First-principles data

1. MnGe2O5 (P-1), same cell size and shape as HgGe2O5: DFT-PBEsol (remark: doubtful) hole conductivity effective mass (directional harmonic mean) 7.080 mₑ
2. Fe8MnNi (P3m1): DFT-PBEsol net spin moment 0.1 μ_B/atom
3. SnSiO4 (P312), (0001) in-plane biaxial strain of +3%: rigid-ion Morse (force field) average volume per atom 21 Å³ per atom
4. CsTmS2 (P63/mmc): DFT-PBEsol heat of formation -1.7 eV per atom